1. Pb adatom on a free-standing 1T-HfS2 monolayer containing a single top-layer S vacancy: RPBE on r2SCAN+rVV10 geometries (remark: not checked against measurements) penetration barrier from above, relative to the landing site 4.72 eV, penetration barrier from below, relative to the landing site 3.52 eV
2. SiO2-covered 4H-SiC(11-20), C atom (bonded to 4 Si at 1.85 to 2.15 Å; 3.0 Å from the defect's centre; 3.8 Å into the 4H-SiC from the interface) at a C vacancy (charge -2; 6.9 Å into the 4H-SiC from the interface) in a stack: r2SCAN ΔSCF on HSE06 geometries (remark: atoms' shifts narrowly missed their lab check; one small model of the interface) C 1s core-level shift relative to the mean binding energy inside defect-free 4H-SiC -1.38 eV
3. As_Ga defect in a free-standing GaSe monolayer: dielectric-dependent range-separated hybrid r2SCAN (remark: such values missed their lab check) (0/-1) level relative to the valence band maximum 2.75 eV, (0/-1) level's depth below the conduction band minimum 0.99 eV, vacuum-referenced (0/-1) charge transition level -4.04 eV
4. Ru(cymene)(tmm) adsorbed on Ru(0001) precovered with 7.5 NH per nm², 1.59 nm² cell, cymene: p-cymene, tmm: trimethylenemethane: rev-vdW-DF2 (remark: the layer has a lower arrangement that the search missed) max. Ru-C bond length (adsorbate) 2.25 Å, max. C-C bond length (adsorbate) 1.54 Å